crystal, symmetry, system, method, remark, result
isolated Ir atom on 2×1-reconstructed Si(100) with each dimer atom capped by one Cl, -, including reactive configurations with the surface, r2SCAN+rVV10, "this method missed its lab check; an atom lies within the surface; it reacts with the surface, and a lower structure may well be missing", E_bind vs. free atom (> 0 if bound) 5.93 eV
amorphous In-Ga-Zn-O (In:Ga:Zn = 3:1:2), -, "Ga atom (bonded to 5 O; 3.88 Å from the defect) at interstitial H (charge +1; as a hydroxyl; nearest metals Zn at 2.4 Å, In at 2.7 Å, In at 2.7 Å, In at 2.7 Å and Ga at 3.4 Å)", LAK on r2SCAN geometries, such values missed their lab check; a learned potential made the glass, ⁷¹Ga NMR quadrupolar coupling parameter C_Q -15.0 MHz
(101) face of alpha-cristobalite (SiO2) bearing 4.9 silicon-bonded CH3 groups per square nanometer, -, "N atom (in C4H12N2Sn, which has no bond to the surface; bonded to 2 C and Sn; one of 2 alike) of reacted Sn(NMe2)4 (split into C7H21N3Sn (with CH3 from the slab, with no bond to the surface) and C2H6N (on Si)), adsorbed at an areal density of 0.61/nm²", HSE06 ΔSCF on r2SCAN+rVV10 geometries, not checked against measurements; other products may be lower, ΔBE(N 1s) relative to N bound to 2 C and Sn in TDMASn vapor -1.42 eV
amorphous TiO2 with 4.1 OH per nm², -, "reaction Ru(tmm)(CO)3 → Ru(tmm)(CO)2* + CO (Ru(tmm)(CO)3 = tricarbonyl(trimethylenemethane)ruthenium) at a full inhibitor layer of bis(dimethylamino)dimethylsilane (bound by SiMe2(NMe2)2 + H* → SiC4H12N* + C2H7N; 2.0 per nm²), less one molecule per cell,, 1.46 nm² cell, gas at 10 Pa", transition-state theory on optB88-vdW//r2SCAN+rVV10, not checked against measurements; one patch of a glass that a learned potential made; with estimated vibrations, log10(k/s⁻¹) from the adsorbed state at 250 °C -2.7
amorphous In-Ga-Zn-O (In:Ga:Zn = 2:1:3), -, "In atom (bonded to 5 O; to 6 O without the defect; 2.48 Å from the defect) at an O vacancy (charge +2; the missing O was bonded to 2 In, 1 Ga and 1 Zn; nearest metals In at 2.4 Å, In at 2.5 Å, Zn at 2.6 Å, Ga at 2.8 Å and Zn at 2.9 Å)", LAK on r2SCAN geometries, "such values missed their lab check, which had only other elements; a learned potential made the glass", quadrupole coupling constant C_Q of ¹¹⁵In -224 MHz
beryllium–rhodium neutral-atom pair in isolation, -, "lowest electronic state found, head-on collision, vs. center-of-mass energy", scalar-relativistic MP2, not checked against measurements, r_min at 1 eV 1.397 Å; r_min at 3 eV 1.327 Å; r_min at 10 eV 1.169 Å; r_min at 30 eV 0.976 Å; r_min at 100 eV 0.751 Å; r_min at 300 eV 0.543 Å
"bare Ru(0001) versus methylated amorphous SiO2 (a model of SiOCH), with 2.8 Si-CH3 and 1.4 OH per nm²", -, "initial uptake of tricarbonyl(trimethylenemethane)ruthenium after the inhibitor benzenethiol (100 Pa; a layer with a one-molecule gap in each cell wherever it stays), precursor pressure at the surface 10 Pa", transition-state theory on r2SCAN+rVV10 (no better than guessing on published processes), "this method missed its lab check on sticking probabilities; first steps on ideal surfaces, not a film's selectivity; one patch of a glass that a learned potential made; the slab may have a lower form; this approach missed its lab check on selectivity; uptake on Ru(0001) may be too high; uptake on SiOCH may be too low", log10 of the uptake rate ratio of Ru(0001) to SiOCH at 150 °C 11.0
gaseous SiFClI, -, name: chlorofluoroiodosilyl radical, ωB97M-V//ωB97X-D3(BJ), -, I-centred 5p character of the orbital holding the additional electron in the structurally relaxed anion 29 %; Si-centred 3s character of the orbital holding the additional electron in the structurally relaxed anion 28 %; Si-centred 3p character of the orbital holding the additional electron in the structurally relaxed anion 26 %; Cl-centred 3p character of the orbital holding the additional electron in the structurally relaxed anion 10 %; F-centred 2p character of the orbital holding the additional electron in the structurally relaxed anion 4 %; root-mean-square (RMS) radius of the orbital occupied by the extra electron in the geometry-optimized anion 2.2 Å
gas-phase dissociative electron attachment e⁻ + InMe(NEtMe) → In(NEtMe)⁻ + CH3, -, -, PBE0-D3(BJ)//ωB97X-D3(BJ), not checked against measurements, thermodynamic threshold (T = 0 K) 0.60 eV
gaseous CFBrI, -, name: bromofluoroiodomethyl radical, ωB97X-D3(BJ), -, Hirshfeld ρs(Br) 0.14; Hirshfeld ρs(I) 0.14
β-Si3N4(0001) functionalized with NH2 at 6.0/nm² and NH at 6.0/nm², -, "band of the rock of CH2 bonded to C and Si (mixed with the bend of NH bonded to two Si; rock of CH2 bonded to two C; the lower in wavenumber of 2 such; one mode per cell) at the reacting site after the step N-H* + Si(nPr)Cl3 → N-Si(nPr)Cl2* + HCl, A_cell = 1.5 nm²", rev-vdW-DF2, "such values missed their lab check in r2SCAN+rVV10; the product may have lower forms; less sure, as it couples to atoms that were held", harmonic vibrational frequency 676 cm^-1
"Mo(110), with half a layer of O in threefold hollows (2×1)", -, "C atom (bonded to H, 2 C and Hf; one of 10 alike) of intact adsorbed HfCp2Me2, coverage 0.89 per nm²", r2SCAN+rVV10, "at best metastable, as a reacted form is lower", C–H bond length 1.08 Å; C-C bond length (min) 1.41 Å; C-C bond length (max) 1.42 Å; C–Hf bond length 2.49 Å; perpendicular height above the outermost heavy atom of the adsorbate-free substrate 4.4 Å
Mg2Cu3Si, P63/mmc, "(10-11) top surface, current along [-12-10], single crystal with fully diffuse surfaces", r2SCAN + a Boltzmann size-effect model, not checked against measurements; its bulk resistivity comes from a calculation that missed its lab check, 295 K resistivity of a 5 nm-thick film 22.0 μΩ-cm; 295 K resistivity of a 10 nm-thick film 16.9 μΩ-cm; 295 K resistivity of a 20 nm-thick film 13.7 μΩ-cm
amorphous In-Ga-Zn-O (In:Ga:Zn = 1:3:2), -, "O atom (bonded to 1 In and 2 Ga; 3.23 Å from the defect) at interstitial H (charge +1; as a hydroxyl; nearest metals Ga at 2.4 Å, Ga at 2.5 Å, Ga at 2.5 Å, Ga at 2.7 Å and In at 3.2 Å)", DFT (r2SCAN), such values missed their lab check; a learned potential made the glass, ¹⁷O QCC (C_Q) 5.77 MHz; EFG asymmetry parameter η 0.50
the gas-phase dissociative ionization e⁻ + GaMe2(hfac) → GaMe(hfac)⁺ + CH3 + 2 e⁻, -, hfac: hexafluoroacetylacetonato, B2GP-PLYP-D3(BJ)//ωB97X-D3(BJ), not checked against measurements, thermodynamic threshold (T = 0 K) 9.63 eV
scission of the Si-N bond of Si(NH2)3-NHSiH3 (a Si3N4 model cluster) by H2PO4⁻ in aqueous solution, -, "associative pathway, 3 additional explicit waters, etchant concentration 1 mol/L", PBE0-D3(BJ)/SMD//B3LYP-D4, this method missed its lab check, Gibbs free energy of the product complex relative to the separated reactants at 25 °C -29.4 kJ/mol
amorphous WO3 with 4.1 OH per nm² (a model of tungsten's native oxide), -, "reaction Mo(C6H6)2 → Mo(C6H6)* + C6H6, 1.46 nm² cell", r2SCAN+rVV10, "not checked against measurements; a structure isn't fully relaxed; may be too low, as electrons probably enter the slab's coarsely sampled conduction band; one patch of a glass that a learned potential made", reaction energy from the separated reactants to the separated products -0.72 eV
amorphous Al2O3 surface with an OH density of 7.2 nm⁻², -, "reaction O-H* + Mo(MeCp)(CO)2(NO) → O-Mo(CO)2(NO)* + MeCpH (Mo(MeCp)(CO)2(NO) = dicarbonyl(methylcyclopentadienyl)(nitrosyl)molybdenum) at a full inhibitor layer of acetic acid (bound by AcOH + OH* → C2H3O2* + H2O; 5.4 per nm²), less one molecule per cell,, supercell area 1.11 nm², p_gas = 10 Pa", transition-state theory on rev-vdW-DF2//r2SCAN+rVV10, not checked against measurements; a higher saddle may lie on the way; an unconfirmed saddle; one patch of a glass that a learned potential made; the reference layer relaxed to a lower form; the slab has a lower form; with estimated vibrations, log10(k/s⁻¹) from the adsorbed state at 250 °C -15.5
"clean, 2×1-reconstructed (001) face of germanium", -, "band of the twist of SiH2 bonded to Ge and Si (mixed with the rock of SiH3 bonded to Si; wag of SiH2 bonded to Ge and Si; one mode per cell) at the reacting site after the step Si2H6(g) → Si2H5* + H* (at neighbouring atoms of two dimers in one row (bare Ge and bare Ge)), A_cell = 2.6 nm²", DFT (PBEsol), not checked against measurements; the product may have lower forms, IR intensity per cell with the field normal to the surface 0.9 km/mol
a bilayer of H-WSTe (Te-W-S from the bottom) on WSe2 midway between AbA BcB and AbA CaC stacking, -, "sites lettered from the bottom, anions in capitals, strained to a common lattice", DFT-LDA, not checked against measurements, "stacking energy relative to AbA BcB 12.53 meV per unit cell; distance from the top atomic plane of the lower layer to the bottom atomic plane of the upper layer 3.429 Å; out-of-plane potential difference (top minus bottom, in vacuum) -1263.6 mV"
CH3C(CH)N_ads → CH3C(C)N_ads + H_ads on aluminum-terminated Al3Ta(110), -, -, harmonic transition-state theory on rev-vdW-DF2, "this method missed its lab check on barriers; no saddle, as the path falls straight to the products", "log10 of the forward rate coefficient in s⁻¹ at 200 °C -2.3; log10 of the forward rate coefficient in s⁻¹ at 300 °C 0.2; log10 of the forward rate coefficient in s⁻¹ at 400 °C 1.9; common logarithm of the rate constant of the back reaction in s⁻¹ per site, at 300 °C and unit coverages 3.4"
4H-SiC, P63mc, "B on Si's site next to a vacancy of Si, on the hexagonal site of Si and the hexagonal site of Si, net spin 1 μB at charge 0 and 0 μB at charge -1", DD-r2SCAN + one-dimensional multiphonon theory with HSE06 coupling, "the same atoms are lower as another defect; may be a broken-symmetry spin state; the spin is unsure; other routes probably dominate; near or past the s-wave limit, so it only shows fast capture; such values missed their lab check badly, and real capture can be far faster", "hole-capture cross section of the -1 charge state at 300 K, direct multiphonon process 3e-15 cm²"
LaPdGa6, P4/mmm, r2SCAN lattice parameters and atomic positions, DFT (PBEsol), -, G/A (ballistic) across (001) 0.302 ×10¹⁵ S/m²; G/A (ballistic) across (100) 0.504 ×10¹⁵ S/m²; G/A (ballistic) across (110) 0.488 ×10¹⁵ S/m²; G/A (ballistic) across (101) 0.475 ×10¹⁵ S/m²; G/A (ballistic) across (111) 0.472 ×10¹⁵ S/m²
an extra Mo atom in amorphous AlN, -, "charge +1, mean over cells' lowest sites", DFT (r2SCAN), this method missed its lab check; a learned potential made the glass, shortest interatomic distance from Mo 2.02 Å
amorphous In-Ga-Zn oxide (In:Ga:Zn = 2:1:2), -, "O atom (bonded to 1 In, 1 Ga and 1 Zn; to 2 In, 1 Ga and 1 Zn without the defect; 2.99 Å from the defect) at an O vacancy (charge +2; the missing O was bonded to 2 Ga and 1 Zn; nearest metals Zn at 2.1 Å, Ga at 2.3 Å, Ga at 2.8 Å, Zn at 3.1 Å and In at 3.1 Å)", HSE06 on r2SCAN geometries, such values missed their lab check; a learned potential made the glass, ¹⁷O QCC (C_Q) -3.77 MHz
gaseous Al(tBu)3, -, name: tris(tert-butyl)aluminium, ωB97M-V//ωB97X-D3(BJ), -, C 2p weight in the hole orbital created by vertical ionization 64 %; H 1s weight in the hole orbital created by vertical ionization 17 %; Al 3p weight in the hole orbital created by vertical ionization 13 %; C 2s weight in the hole orbital created by vertical ionization 4 %; hole-orbital RMS radius (vertical ionisation) 2.4 Å
amorphous indium gallium oxide with an atomic In:Ga ratio of 1:5, -, "O atom (bonded to 1 In and 2 Ga; 3.58 Å from the defect) at interstitial H (charge -1; as a hydroxyl; nearest metals Ga at 2.3 Å, Ga at 2.4 Å, In at 2.6 Å, Ga at 2.8 Å and Ga at 3.0 Å)", LAK on r2SCAN geometries, "such values missed their lab check; a learned potential made the glass; metals trap two of the electrons, and in HSE06 such forms are almost never as stable as charge +1", ¹⁷O QCC (C_Q) 3.56 MHz
amorphous HfO2 surface with an OH density of 6.7 nm⁻², -, "reaction O-H* + MoCl5 → O-MoCl4* + HCl, supercell area 1.19 nm², p_gas = 10 Pa", transition-state theory on HSE06-D3(BJ)//r2SCAN+rVV10, not checked against measurements; one patch of a glass that a learned potential made; other bonds change too; with estimated vibrations, Arrhenius activation energy for product desorption into the gas phase at 250 °C 0.54 eV; log10 of the rate coefficient for desorption of the gaseous product in s⁻¹ at 250 °C 11.5
AlFI3* → AlFI2* + I* on Al/Rh-terminated RhAl(110), -, -, optB88-vdW//rev-vdW-DF2, "the same calculation in rev-vdW-DF2 missed its lab check; an adsorbate has partly split; the barrier may be too low, as DFT didn't follow the whole path", "forward barrier Ea,fwd, referenced to the adsorbed reactant 0.14 eV"
bare C54-TiSi2(001), -, "MoCl5 adsorbed on a full inhibitor layer of trimethoxy(propyl)silane (bound by Si(nPr)(OMe)3 → SiC5H13O2* + CH3O*; 1.3 per nm²), less one molecule per cell,, 1.57 nm² cell, gas at 10 Pa", transition-state theory on r2SCAN+rVV10, not checked against measurements; the slab has a lower form; with estimated vibrations, "log10 of the equilibrium fractional coverage by the intact molecule at 400 °C, ignoring reactions 0.0"
the gas-phase dissociation YOBr → YBr + O, -, -, ωB97M-V//ωB97X-D3(BJ), not checked against measurements, ΔE_diss(0 K) 6.59 eV
gaseous Si2Cl6, -, -, PBE0-D3(BJ), -, Si-Cl bond length 2.03 Å; Si-Si distance 2.33 Å